Relaxed structures from a DFT study of Co(acac)3 adsorbed on Si-terminated CoSi2(111) precovered with 6.1 Co per nm²

They can include metastable forms and reference structures, such as a clean host or a free molecule. Learned potentials proposed many of the starting structures, and made any amorphous part.

A slab (C15Co58H21O6Si96), relaxed in rev-vdW-DF2 with the first 72 atoms held:
196
Lattice="13.1029 0 0 -6.5515 11.3475 0 0 0 32.5" pbc="T T F"
Si 4.368 0 6
Si 10.919 0 6
Si 1.092 1.891 6
Si 7.643 1.891 6
Si -2.184 3.783 6
Si 4.368 3.783 6
Si 1.092 5.674 6
Si 7.643 5.674 6
Si -2.184 7.565 6
Si 4.368 7.565 6
Si -5.46 9.456 6
Si 1.092 9.456 6
Co 2.184 0 6.772
Co 8.735 0 6.772
Co -1.092 1.891 6.772
Co 5.46 1.891 6.772
Co 2.184 3.783 6.772
Co 8.735 3.783 6.772
Co -1.092 5.674 6.772
Co 5.459 5.674 6.772
Co -4.368 7.565 6.772
Co 2.184 7.565 6.772
Co -1.092 9.456 6.772
Co 5.459 9.456 6.772
Si 0 0 7.544
Si 6.551 0 7.544
Si 3.276 1.891 7.544
Si 9.827 1.891 7.544
Si 0 3.783 7.544
Si 6.551 3.783 7.544
Si -3.276 5.674 7.544
Si 3.276 5.674 7.544
Si 0 7.565 7.544
Si 6.551 7.565 7.544
Si -3.276 9.456 7.544
Si 3.276 9.456 7.544
Si 2.184 0 9.088
Si 8.735 0 9.088
Si -1.092 1.891 9.088
Si 5.46 1.891 9.088
Si 2.184 3.783 9.088
Si 8.735 3.783 9.088
Si -1.092 5.674 9.088
Si 5.459 5.674 9.088
Si -4.368 7.565 9.088
Si 2.184 7.565 9.088
Si -1.092 9.456 9.088
Si 5.459 9.456 9.088
Co 0 0 9.861
Co 6.551 0 9.861
Co 3.276 1.891 9.861
Co 9.827 1.891 9.861
Co 0 3.783 9.861
Co 6.551 3.783 9.861
Co -3.276 5.674 9.861
Co 3.276 5.674 9.861
Co 0 7.565 9.861
Co 6.551 7.565 9.861
Co -3.276 9.456 9.861
Co 3.276 9.456 9.861
Si 4.368 0 10.633
Si 10.919 0 10.633
Si 1.092 1.891 10.633
Si 7.643 1.891 10.633
Si -2.184 3.783 10.633
Si 4.368 3.783 10.633
Si 1.092 5.674 10.633
Si 7.643 5.674 10.633
Si -2.184 7.565 10.633
Si 4.368 7.565 10.633
Si -5.46 9.456 10.633
Si 1.092 9.456 10.633
Si 3.272 1.864 12.183
Si 9.815 1.888 12.18
Si -0.012 3.776 12.184
Si 6.536 3.76 12.174
Si 3.268 5.658 12.179
Si 9.82 5.667 12.181
Si 6.527 7.543 12.18
Si 0.005 7.558 12.174
Si -3.274 9.444 12.179
Si 3.266 9.428 12.18
Si -0.01 11.325 12.183
Si 6.536 11.336 12.172
Co 1.079 1.879 12.942
Co 7.621 1.877 12.946
Co 4.362 3.766 12.944
Co 7.623 5.651 12.934
Co -2.166 7.558 12.945
Co 7.631 9.444 12.918
Co 4.353 11.33 12.932
Co 10.911 3.791 12.956
Co 1.087 5.675 12.954
Co 4.352 7.541 12.964
Co 1.089 9.443 12.967
Co -2.181 11.327 12.965
Si 11.988 1.897 13.726
Si 2.171 3.764 13.742
Si 8.738 3.764 13.738
Si 8.733 7.553 13.698
Si 5.442 9.433 13.733
Si -4.361 11.34 13.728
Si 8.735 0.011 13.756
Si 5.449 1.865 13.773
Si -1.097 5.659 13.77
Si 5.442 5.673 13.766
Si 2.195 7.562 13.781
Si -1.093 9.46 13.782
Si 7.646 9.421 15.149
Si 1.062 1.902 15.21
Si 7.637 1.859 15.218
Si 4.323 3.758 15.169
Si 1.105 5.633 15.188
Si 7.646 5.657 15.172
Si -2.2 7.557 15.181
Si 1.132 9.513 15.204
Si 4.341 11.335 15.18
Si 10.903 3.79 15.277
Si 4.343 7.547 15.285
Si -2.171 11.322 15.284
Co 11.944 1.897 16.031
Co 8.719 7.553 15.982
Co 5.446 9.426 16.046
Co -4.362 11.339 16.034
Co 8.778 0.049 16.09
Co 5.441 1.851 16.106
Co 2.148 3.728 16.07
Co 8.719 3.729 16.051
Co -1.087 5.671 16.111
Co 5.445 5.668 16.106
Co 2.181 7.557 16.12
Co -1.076 9.436 16.133
Si 6.574 11.305 16.729
Si -0.044 3.726 16.85
Si 9.838 5.611 16.784
Si -3.254 9.494 16.839
Si 0.003 11.346 16.848
Si 3.23 1.818 16.928
Si 3.279 5.673 16.866
Si 6.463 7.555 16.895
Si 3.324 9.441 16.916
Si 6.551 3.791 17.004
Si 9.9 2.053 17.249
Si -0.04 7.558 17.261
Co 4.345 3.736 17.368
Co 1.083 5.65 17.408
Co 7.67 5.735 17.41
Co -2.272 7.549 17.405
Co 1.127 9.439 17.419
Co 7.669 9.376 17.402
Co 10.979 0.039 17.474
Co 1 1.791 17.594
Co 7.643 1.93 17.583
O 9.902 2.574 19.01
O 11.888 0.659 19.141
H 8.485 4.923 19.065
H 6.842 9.851 19.051
C 0.164 0.688 19.217
C 8.491 2.75 19.215
H 1.164 9.79 19.427
H -4.684 10.707 19.493
C 7.761 1.59 19.641
C 0.845 1.878 19.645
H 0.686 5.054 19.578
C -5.775 10.704 19.612
C 8.139 4.112 19.756
H 6.718 1.736 19.94
H 1.902 1.777 19.913
H 7.059 4.201 19.932
C 8.363 0.373 20.092
C 0.2 3.051 20.142
H 2.073 4.136 20.24
O 9.604 0.215 20.344
C 0.995 4.308 20.349
C 0.961 10.503 20.276
H -0.112 10.728 20.265
Co 10.875 1.645 20.42
O -1.033 3.119 20.455
H 8.681 4.281 20.699
H -6.03 10.486 20.664
H 1.249 9.958 21.185
H 0.761 4.755 21.325
O 11.875 0.685 21.704
O 9.805 2.555 21.687
C 11.661 0.699 22.964
C 9.835 2.361 22.95
H 7.831 3.009 23.344
H 5.859 10.096 23.427
H 0.51 0.042 23.556
C 10.691 1.473 23.615
H 9.065 4.256 23.584
C 8.845 3.188 23.731
C 6.011 11.134 23.758
H 10.611 1.394 24.697
H 8.872 2.959 24.803
H 5.82 11.202 24.835

A slab (C15Co58H21O6Si96), relaxed in rev-vdW-DF2 with the first 72 atoms held:
196
Lattice="13.1029 0 0 -6.5515 11.3475 0 0 0 32.5" pbc="T T F"
Si 4.368 0 6
Si 10.919 0 6
Si 1.092 1.891 6
Si 7.643 1.891 6
Si -2.184 3.783 6
Si 4.368 3.783 6
Si 1.092 5.674 6
Si 7.643 5.674 6
Si -2.184 7.565 6
Si 4.368 7.565 6
Si -5.46 9.456 6
Si 1.092 9.456 6
Co 2.184 0 6.772
Co 8.735 0 6.772
Co -1.092 1.891 6.772
Co 5.46 1.891 6.772
Co 2.184 3.783 6.772
Co 8.735 3.783 6.772
Co -1.092 5.674 6.772
Co 5.459 5.674 6.772
Co -4.368 7.565 6.772
Co 2.184 7.565 6.772
Co -1.092 9.456 6.772
Co 5.459 9.456 6.772
Si 0 0 7.544
Si 6.551 0 7.544
Si 3.276 1.891 7.544
Si 9.827 1.891 7.544
Si 0 3.783 7.544
Si 6.551 3.783 7.544
Si -3.276 5.674 7.544
Si 3.276 5.674 7.544
Si 0 7.565 7.544
Si 6.551 7.565 7.544
Si -3.276 9.456 7.544
Si 3.276 9.456 7.544
Si 2.184 0 9.088
Si 8.735 0 9.088
Si -1.092 1.891 9.088
Si 5.46 1.891 9.088
Si 2.184 3.783 9.088
Si 8.735 3.783 9.088
Si -1.092 5.674 9.088
Si 5.459 5.674 9.088
Si -4.368 7.565 9.088
Si 2.184 7.565 9.088
Si -1.092 9.456 9.088
Si 5.459 9.456 9.088
Co 0 0 9.861
Co 6.551 0 9.861
Co 3.276 1.891 9.861
Co 9.827 1.891 9.861
Co 0 3.783 9.861
Co 6.551 3.783 9.861
Co -3.276 5.674 9.861
Co 3.276 5.674 9.861
Co 0 7.565 9.861
Co 6.551 7.565 9.861
Co -3.276 9.456 9.861
Co 3.276 9.456 9.861
Si 4.368 0 10.633
Si 10.919 0 10.633
Si 1.092 1.891 10.633
Si 7.643 1.891 10.633
Si -2.184 3.783 10.633
Si 4.368 3.783 10.633
Si 1.092 5.674 10.633
Si 7.643 5.674 10.633
Si -2.184 7.565 10.633
Si 4.368 7.565 10.633
Si -5.46 9.456 10.633
Si 1.092 9.456 10.633
Si 3.275 1.869 12.182
Si 9.815 1.897 12.178
Si -0.02 3.776 12.178
Si 6.548 3.768 12.174
Si 3.265 5.652 12.177
Si 9.82 5.665 12.179
Si 6.533 7.538 12.183
Si -0.014 7.554 12.173
Si 3.261 9.426 12.179
Si -3.272 9.451 12.181
Si -0.009 11.331 12.183
Si 6.544 11.335 12.165
Co 1.077 1.882 12.935
Co 4.376 3.767 12.944
Co 1.077 5.672 12.943
Co 7.638 9.441 12.928
Co 4.354 11.338 12.912
Co 7.628 1.885 12.95
Co 10.908 3.793 12.964
Co 7.638 5.651 12.955
Co 4.348 7.534 12.961
Co -2.185 7.558 12.957
Co 1.076 9.432 12.962
Co -2.177 11.339 12.972
Si 8.728 0 13.73
Si 11.989 1.902 13.731
Si 2.181 3.768 13.72
Si 8.726 7.561 13.745
Si 5.446 9.433 13.703
Si -4.36 11.339 13.724
Si 5.461 1.871 13.781
Si 8.746 3.757 13.774
Si -1.105 5.661 13.776
Si 5.449 5.671 13.768
Si 2.185 7.554 13.769
Si -1.104 9.462 13.786
Si 4.343 11.338 15.131
Si 1.074 1.898 15.18
Si 7.663 1.85 15.232
Si 4.341 3.772 15.177
Si 1.092 5.62 15.176
Si 7.66 5.657 15.181
Si -2.216 7.573 15.191
Si 7.655 9.414 15.194
Si 1.094 9.498 15.2
Si 10.903 3.787 15.286
Si 4.341 7.522 15.271
Si -2.162 11.329 15.292
Co 8.78 0.009 16.047
Co 2.163 3.735 16.027
Co 5.453 9.411 15.988
Co -4.359 11.323 16.024
Co 5.485 1.876 16.118
Co 11.958 1.892 16.053
Co 8.745 3.702 16.114
Co -1.096 5.663 16.118
Co 5.445 5.659 16.113
Co 2.154 7.533 16.104
Co 8.699 7.59 16.075
Co -1.104 9.45 16.142
Si 0.01 0.045 16.695
Si 3.29 1.825 16.848
Si 9.823 5.625 16.834
Si 3.279 5.673 16.842
Si 3.293 9.363 16.843
Si 0.009 11.343 16.825
Si -0.064 3.735 16.887
Si 6.503 7.591 16.852
Si -3.325 9.49 16.923
Si 6.56 3.725 17.149
Si -0.01 7.545 17.235
Si 9.957 1.982 17.253
Co 4.331 3.748 17.394
Co 1.091 5.609 17.401
Co 7.619 5.685 17.371
Co -2.229 7.555 17.399
Co 1.121 9.442 17.425
Co 4.38 11.254 17.372
Co 1.115 1.891 17.506
Co 7.717 1.855 17.632
Co 7.51 9.586 17.584
O 5.337 11.132 19.036
O 10.101 2.183 19.056
H 7.657 8.784 19.084
C 6.709 10.874 19.074
H 8.874 4.624 19.247
C 1.011 0.733 19.272
C 8.714 2.465 19.31
H 2.075 0.498 19.381
H 0.984 9.508 19.41
C 7.878 1.361 19.667
C 7.113 9.591 19.748
C 8.495 3.827 19.91
C 8.353 0.06 20.044
H 6.863 1.595 20.007
C 0.586 1.897 19.976
H 2.597 2.734 19.992
H 7.426 4.001 20.1
H 6.231 9.064 20.128
H -0.226 10.622 20.131
C 0.816 10.289 20.206
Co 11.061 0.958 20.344
H 1.284 3.913 20.281
O 3.013 11.1 20.278
O -0.611 2.168 20.374
C 1.62 2.884 20.471
H -5.244 9.756 20.539
H 9.05 3.883 20.86
H 0.996 9.752 21.149
H 1.719 2.759 21.563
O 5.388 11.175 21.564
O 10.204 2.014 21.659
C 5.384 11.329 22.835
C 10.409 1.919 22.915
H 5.905 9.305 23.31
H -5.826 10.426 23.272
C 11.236 0.971 23.534
H 8.598 2.899 23.514
H 10.027 3.945 23.488
C 6.225 10.322 23.579
C 9.671 2.937 23.749
H 11.322 0.992 24.619
H 6.154 10.452 24.665
H 9.816 2.771 24.823

A slab (C15Co58H21O6Si96, net moment 0.5 μB), relaxed in rev-vdW-DF2 with the first 72 atoms held:
196
Lattice="13.1029 0 0 -6.5515 11.3475 0 0 0 32.5" pbc="T T F"
Si 4.368 0 6
Si 10.919 0 6
Si 1.092 1.891 6
Si 7.643 1.891 6
Si -2.184 3.783 6
Si 4.368 3.783 6
Si 1.092 5.674 6
Si 7.643 5.674 6
Si -2.184 7.565 6
Si 4.368 7.565 6
Si -5.46 9.456 6
Si 1.092 9.456 6
Co 2.184 0 6.772
Co 8.735 0 6.772
Co -1.092 1.891 6.772
Co 5.46 1.891 6.772
Co 2.184 3.783 6.772
Co 8.735 3.783 6.772
Co -1.092 5.674 6.772
Co 5.459 5.674 6.772
Co -4.368 7.565 6.772
Co 2.184 7.565 6.772
Co -1.092 9.456 6.772
Co 5.459 9.456 6.772
Si 0 0 7.544
Si 6.551 0 7.544
Si 3.276 1.891 7.544
Si 9.827 1.891 7.544
Si 0 3.783 7.544
Si 6.551 3.783 7.544
Si -3.276 5.674 7.544
Si 3.276 5.674 7.544
Si 0 7.565 7.544
Si 6.551 7.565 7.544
Si -3.276 9.456 7.544
Si 3.276 9.456 7.544
Si 2.184 0 9.088
Si 8.735 0 9.088
Si -1.092 1.891 9.088
Si 5.46 1.891 9.088
Si 2.184 3.783 9.088
Si 8.735 3.783 9.088
Si -1.092 5.674 9.088
Si 5.459 5.674 9.088
Si -4.368 7.565 9.088
Si 2.184 7.565 9.088
Si -1.092 9.456 9.088
Si 5.459 9.456 9.088
Co 0 0 9.861
Co 6.551 0 9.861
Co 3.276 1.891 9.861
Co 9.827 1.891 9.861
Co 0 3.783 9.861
Co 6.551 3.783 9.861
Co -3.276 5.674 9.861
Co 3.276 5.674 9.861
Co 0 7.565 9.861
Co 6.551 7.565 9.861
Co -3.276 9.456 9.861
Co 3.276 9.456 9.861
Si 4.368 0 10.633
Si 10.919 0 10.633
Si 1.092 1.891 10.633
Si 7.643 1.891 10.633
Si -2.184 3.783 10.633
Si 4.368 3.783 10.633
Si 1.092 5.674 10.633
Si 7.643 5.674 10.633
Si -2.184 7.565 10.633
Si 4.368 7.565 10.633
Si -5.46 9.456 10.633
Si 1.092 9.456 10.633
Si 3.268 1.873 12.184
Si 9.826 1.876 12.175
Si -0.016 3.772 12.182
Si 6.541 3.765 12.168
Si 9.818 5.646 12.18
Si 3.277 5.675 12.184
Si -0.011 7.552 12.171
Si 6.536 7.55 12.179
Si 3.277 9.431 12.181
Si -3.287 9.453 12.176
Si -0.017 11.328 12.178
Si 6.545 11.335 12.169
Co 1.074 1.874 12.944
Co 7.638 1.883 12.933
Co 4.37 3.776 12.943
Co 7.627 5.648 12.944
Co 1.085 5.68 12.938
Co -2.19 7.558 12.93
Co 1.086 9.431 12.943
Co 7.627 9.453 12.939
Co 4.375 11.332 12.947
Co 10.908 3.76 12.972
Co 4.369 7.558 12.986
Co -2.194 11.332 12.97
Si 5.446 1.877 13.738
Si 2.177 3.78 13.706
Si -1.103 5.654 13.73
Si 8.723 7.558 13.718
Si 2.184 11.333 13.721
Si 12.005 1.889 13.771
Si 8.742 3.77 13.762
Si 5.444 5.675 13.774
Si 2.202 7.55 13.777
Si 5.451 9.434 13.779
Si -1.101 9.459 13.755
Si -4.369 11.346 13.76
Si 7.66 1.845 15.156
Si 1.083 1.899 15.204
Si 4.354 3.801 15.207
Si 1.08 5.666 15.198
Si 7.645 5.681 15.171
Si -2.224 7.56 15.159
Si 7.644 9.429 15.172
Si 1.105 9.452 15.17
Si 4.343 11.32 15.18
Si 10.91 3.755 15.283
Si 4.371 7.544 15.315
Si -2.192 11.334 15.28
Co 2.16 3.791 15.99
Co -1.105 5.67 16.04
Co 8.722 7.554 16.023
Co 2.185 11.323 16.032
Co 2.153 0.015 16.1
Co -1.064 1.854 16.125
Co 5.464 1.905 16.052
Co 8.741 3.758 16.106
Co 5.44 5.629 16.128
Co 2.187 7.521 16.126
Co 5.455 9.441 16.128
Co -1.11 9.457 16.093
Si 3.277 1.877 16.66
Si 9.85 1.898 16.84
Si -0.063 3.777 16.77
Si 9.851 5.622 16.836
Si 3.272 5.656 16.9
Si 6.506 7.538 16.872
Si 3.29 9.394 16.879
Si -3.264 9.491 16.87
Si -0.054 11.344 16.853
Si 0.009 7.531 17.013
Si 6.472 3.766 17.184
Si 0.041 0.058 17.272
Co 7.644 1.872 17.368
Co 7.662 5.654 17.381
Co -2.213 7.554 17.391
Co 7.644 9.438 17.389
Co 1.085 9.463 17.383
Co 4.36 11.328 17.407
Co 1.069 5.6 17.548
Co 1.153 2.033 17.584
Co 4.244 3.695 17.6
H 3.311 0.413 18.976
C 3.462 2.572 19.24
O 2.101 2.785 19.202
H -2.201 6.933 19.247
H 4.953 1.003 19.373
O 0.439 5.169 19.473
C 3.88 1.152 19.559
H 10.971 1.232 19.645
C 4.361 3.618 19.64
C -0.821 5.34 19.82
H 4.65 6.902 19.837
H -0.53 7.475 19.76
H 5.388 3.319 19.869
H 5.965 5.696 19.91
C -1.326 6.745 19.933
C -1.669 4.288 20.145
C 3.968 4.896 20.143
H 10.369 4.511 20.233
C 4.992 5.98 20.333
C -1.245 2.977 20.458
O 2.789 5.177 20.53
H 3.661 0.977 20.625
C 10.867 1.859 20.558
H 9.832 2.221 20.594
Co 1.389 3.9 20.614
O -0.033 2.656 20.709
H -1.74 6.892 20.944
H 11.091 1.218 21.421
H 5.093 6.202 21.407
O 2.37 2.785 21.77
O 0.641 4.969 22.001
C 2.375 2.868 23.046
C 0.86 4.808 23.248
H 4.259 1.893 23.347
H 2.851 0.826 23.473
C 3.228 1.828 23.727
C 1.676 3.814 23.806
H 0.462 6.819 23.86
H -0.932 5.731 23.969
C 0.153 5.8 24.137
H 3.233 1.949 24.816
H 1.775 3.777 24.889
H 0.367 5.63 25.198

A slab (C15Co58H21O6Si96), relaxed in rev-vdW-DF2 with the first 72 atoms held:
196
Lattice="13.1029 0 0 -6.5515 11.3475 0 0 0 32.5" pbc="T T F"
Si 4.368 0 6
Si 10.919 0 6
Si 1.092 1.891 6
Si 7.643 1.891 6
Si -2.184 3.783 6
Si 4.368 3.783 6
Si 1.092 5.674 6
Si 7.643 5.674 6
Si -2.184 7.565 6
Si 4.368 7.565 6
Si -5.46 9.456 6
Si 1.092 9.456 6
Co 2.184 0 6.772
Co 8.735 0 6.772
Co -1.092 1.891 6.772
Co 5.46 1.891 6.772
Co 2.184 3.783 6.772
Co 8.735 3.783 6.772
Co -1.092 5.674 6.772
Co 5.459 5.674 6.772
Co -4.368 7.565 6.772
Co 2.184 7.565 6.772
Co -1.092 9.456 6.772
Co 5.459 9.456 6.772
Si 0 0 7.544
Si 6.551 0 7.544
Si 3.276 1.891 7.544
Si 9.827 1.891 7.544
Si 0 3.783 7.544
Si 6.551 3.783 7.544
Si -3.276 5.674 7.544
Si 3.276 5.674 7.544
Si 0 7.565 7.544
Si 6.551 7.565 7.544
Si -3.276 9.456 7.544
Si 3.276 9.456 7.544
Si 2.184 0 9.088
Si 8.735 0 9.088
Si -1.092 1.891 9.088
Si 5.46 1.891 9.088
Si 2.184 3.783 9.088
Si 8.735 3.783 9.088
Si -1.092 5.674 9.088
Si 5.459 5.674 9.088
Si -4.368 7.565 9.088
Si 2.184 7.565 9.088
Si -1.092 9.456 9.088
Si 5.459 9.456 9.088
Co 0 0 9.861
Co 6.551 0 9.861
Co 3.276 1.891 9.861
Co 9.827 1.891 9.861
Co 0 3.783 9.861
Co 6.551 3.783 9.861
Co -3.276 5.674 9.861
Co 3.276 5.674 9.861
Co 0 7.565 9.861
Co 6.551 7.565 9.861
Co -3.276 9.456 9.861
Co 3.276 9.456 9.861
Si 4.368 0 10.633
Si 10.919 0 10.633
Si 1.092 1.891 10.633
Si 7.643 1.891 10.633
Si -2.184 3.783 10.633
Si 4.368 3.783 10.633
Si 1.092 5.674 10.633
Si 7.643 5.674 10.633
Si -2.184 7.565 10.633
Si 4.368 7.565 10.633
Si -5.46 9.456 10.633
Si 1.092 9.456 10.633
Si 3.283 1.876 12.179
Si 9.82 1.889 12.182
Si -0.022 3.776 12.181
Si 6.547 3.765 12.171
Si 3.27 5.663 12.18
Si 9.813 5.661 12.178
Si -0.016 7.543 12.169
Si 6.534 7.547 12.177
Si 3.269 9.425 12.181
Si -3.276 9.454 12.179
Si -0.01 11.332 12.181
Si 6.551 11.333 12.169
Co 1.092 1.884 12.927
Co -2.189 7.55 12.947
Co 1.073 9.422 12.938
Co 7.632 9.444 12.938
Co 4.369 11.329 12.914
Co 7.633 1.886 12.953
Co 4.378 3.773 12.953
Co 10.9 3.787 12.973
Co 1.077 5.669 12.951
Co 7.626 5.654 12.95
Co 4.362 7.544 12.974
Co -2.178 11.344 12.972
Si 12 1.889 13.707
Si 2.182 3.772 13.733
Si 8.725 7.564 13.734
Si 5.445 9.437 13.745
Si -4.358 11.341 13.73
Si 2.185 11.334 13.694
Si 5.462 1.874 13.779
Si 8.731 3.772 13.767
Si -1.108 5.66 13.771
Si 5.445 5.68 13.779
Si 2.196 7.551 13.764
Si -1.109 9.456 13.761
Si 1.104 1.908 15.177
Si 7.652 1.858 15.228
Si 4.338 3.777 15.182
Si 1.096 5.633 15.182
Si 7.63 5.708 15.179
Si -2.226 7.557 15.185
Si 7.641 9.445 15.189
Si 1.098 9.455 15.167
Si 4.346 11.328 15.167
Si 10.889 3.796 15.282
Si 4.347 7.537 15.294
Si -2.16 11.343 15.289
Co 11.996 1.866 16
Co 8.687 7.593 16.049
Co -4.348 11.346 16.034
Co 2.227 11.327 15.986
Co 5.51 1.889 16.134
Co 2.168 3.73 16.061
Co 8.664 3.761 16.111
Co -1.124 5.66 16.119
Co 5.445 5.681 16.13
Co 2.169 7.537 16.097
Co -1.108 9.432 16.096
Co 5.423 9.455 16.075
Si 9.837 1.935 16.725
Si -0.053 3.736 16.834
Si 9.802 5.637 16.844
Si 3.304 9.426 16.838
Si 0.009 11.329 16.756
Si 6.546 11.313 16.758
Si 3.286 1.84 16.867
Si 3.266 5.662 16.861
Si 6.488 7.592 16.907
Si -3.287 9.502 16.879
Si -0.041 7.551 17.23
Si 6.634 3.653 17.334
Co 4.407 3.761 17.382
Co 1.068 5.639 17.389
Co 7.606 5.679 17.391
Co -2.263 7.566 17.407
Co 1.113 9.438 17.392
Co 1.043 1.807 17.513
Co 7.607 9.478 17.525
Co 10.87 0.11 17.582
Co 7.807 1.678 17.68
H 1.5 2.642 18.941
C 0.264 0.744 19.048
O 11.985 0.912 19.023
H 1.067 9.632 19.221
O 3.119 11.28 19.188
C 8.379 0.371 19.308
C -5.849 10.676 19.317
H -4.776 10.57 19.53
H 9.158 4.601 19.617
C 8.114 1.717 19.721
C 1.01 1.879 19.691
C 0.892 10.619 19.747
H -0.169 10.889 19.681
H 7.091 1.954 20.035
C 6.418 9.797 20.079
H 7.988 8.293 20.192
H 1.858 1.545 20.303
H 0.325 2.521 20.258
C 9.128 2.577 20.274
H 6.319 7.663 20.321
O 5.199 10.003 20.422
Co 10.959 0.397 20.528
C 8.819 4.027 20.501
O 10.287 2.191 20.619
H 7.739 4.199 20.602
C 6.986 8.495 20.592
H 1.149 10.359 20.79
H 9.361 4.402 21.38
O 12.335 0.882 21.723
H 7.023 8.544 21.693
O 3.195 11.148 21.852
C 12.292 0.696 22.989
C 3.465 11.072 23.099
H 1.304 0.604 23.321
H 0.596 2.212 23.547
H 2.164 9.456 23.622
C 11.22 0.135 23.694
C 0.43 1.139 23.723
H 1.436 11.062 23.792
C 2.362 10.489 23.946
H 11.32 0.023 24.771
H 0.359 0.956 24.801
H 2.616 10.489 25.012
